Calculated properties

gaseous C2F3, name: trifluorovinyl radical | B2GP-PLYP-D3(BJ)//ωB97X-D3(BJ) (remark: a ground state's spin is unsure) | adiabatic ionization energy 9.93 eV
gaseous CF2CFO | ωB97M-V//ωB97X-D3(BJ) (remark: not checked against measurements) | adiabatic ionization energy 9.52 eV
gaseous [GaH3]2, name: gallium trihydride dimer | PBE0-D3(BJ)//ωB97X-D3(BJ) (remark: not checked against measurements) | adiabatic ionization potential (cation consists of loosely bound fragments) 8.88 eV | electron affinity (adiabatic, anion rearranged) 0.70 eV | vertical detachment energy of the isomerized anion 3.03 eV
gaseous Ru(CO)3(NCMe), name: (acetonitrile)tricarbonylruthenium | ωB97M-V//ωB97X-D3(BJ) (remark: not checked against measurements; far from the other functionals) | adiabatic ionization energy 6.21 eV
gaseous ZrF3(AsH3), name: (arsine)trifluorozirconium | ωB97M-V//ωB97X-D3(BJ) (remark: not checked against measurements) | adiabatic ionization energy 6.23 eV
gaseous Rh(CO)(PH3), name: carbonyl(phosphine)rhodium | r2SCAN-D4//ωB97X-D3(BJ) (remark: not checked against measurements; a ground state's spin is unsure) | adiabatic ionization energy 6.97 eV
gaseous AgI, name: silver monoiodide | ωB97M-V//ωB97X-D3(BJ) (remark: not checked against measurements; includes a large, rough spin-orbit shift) | adiabatic ionization energy 8.50 eV
gaseous Ga(SiMe3), name: (trimethylsilyl)gallium | ωB97M-V//ωB97X-D3(BJ) (remark: not checked against measurements) | adiabatic ionization energy 6.48 eV
gaseous SnF3(NCMe), name: (acetonitrile)trifluorotin | ωB97M-V//ωB97X-D3(BJ) (remark: not checked against measurements) | adiabatic ionization energy 7.38 eV
gaseous IrO3, name: iridium trioxide | CCSD(T)//ωB97X-D3(BJ) (remark: not checked against measurements; spin-contaminated) | adiabatic ionization energy 10.14 eV | EA_v 2.87 eV | EA (adiabatic) 3.20 eV
gaseous RuO2H2, name: dihydridodioxoruthenium | PBE0-D3(BJ)//ωB97X-D3(BJ) (remark: not checked against measurements) | adiabatic ionisation potential (AIP) for forming the rearranged cation 10.14 eV | EA_v 1.58 eV | EA (adiabatic) 2.10 eV | VDE of the anion 2.42 eV
gaseous PMe(NHtBu), name: (tert-butylamido)(methyl)phosphorus | ωB97M-V//ωB97X-D3(BJ) (remark: not checked against measurements) | adiabatic ionization energy 6.08 eV
gaseous Fe(CO)2(N2), name: dicarbonyl(dinitrogen)iron | ωB97M-V//ωB97X-D3(BJ) (remark: not checked against measurements; a ground state's spin is unsure) | adiabatic ionization energy 6.29 eV
gaseous GeClBr3, name: tribromochlorogermane | PBE0-D3(BJ)//ωB97X-D3(BJ) (remark: not checked against measurements) | adiabatic ionization energy 10.22 eV | EA_v 1.27 eV | EA (adiabatic) 2.29 eV | VDE of the anion 3.44 eV
gaseous GaMeF2, name: difluoro(methyl)gallium | ωB97M-V//ωB97X-D3(BJ) (remark: not checked against measurements) | adiabatic ionization energy 11.09 eV | EA (adiabatic) 0.82 eV | VDE of the anion 1.95 eV
gaseous MoHF4, name: tetrafluorohydridomolybdenum | PBE0-D3(BJ)//ωB97X-D3(BJ) (remark: not checked against measurements; lacks the spin-orbit correction) | adiabatic ionisation potential (AIP) for forming the rearranged cation 9.31 eV
gaseous VMe2, name: dimethylvanadium | B2GP-PLYP-D3(BJ)//ωB97X-D3(BJ) (remark: not checked against measurements) | adiabatic ionisation potential (AIP) for forming the rearranged cation 6.42 eV | EA_v 0.33 eV | EA (adiabatic) 0.50 eV | VDE of the anion 0.58 eV
gaseous Si(CF3)4, name: tetrakis(trifluoromethyl)silane | r2SCAN-D4//ωB97X-D3(BJ) (remark: not checked against measurements; the ion is at best metastable) | adiabatic ionization energy 11.20 eV
gaseous WI6, name: tungsten hexaiodide | B2GP-PLYP-D3(BJ)//ωB97X-D3(BJ) (remark: not checked against measurements; the neutral has a lower form) | adiabatic ionisation potential (AIP) for forming the rearranged cation 7.75 eV | EA (adiabatic) 3.78 eV
gaseous CoH2F, name: fluorodihydridocobalt | PBE0-D3(BJ)//ωB97X-D3(BJ) (remark: not checked against measurements; a ground state's spin is unsure; a species has a lower, rearranged form) | adiabatic ionisation potential (AIP) for forming the rearranged cation 6.88 eV | EA_v 1.34 eV
gaseous P2H4, name: diphosphane | ωB97M-V//ωB97X-D3(BJ) (remark: not checked against measurements) | adiabatic ionization energy 8.80 eV
gaseous Si(SiH3)Cl2, name: dichloro(silyl)silicon | CCSD(T)//ωB97X-D3(BJ) | adiabatic ionization energy 7.25 eV
gaseous RhBr2, name: rhodium dibromide | ωB97M-V//ωB97X-D3(BJ) (remark: not checked against measurements; a ground state's spin is unsure) | adiabatic ionization energy 9.69 eV
gaseous Ga(tBu), name: (tert-butyl)gallium | CCSD(T)//ωB97X-D3(BJ) (remark: not checked against measurements) | adiabatic ionization energy 6.94 eV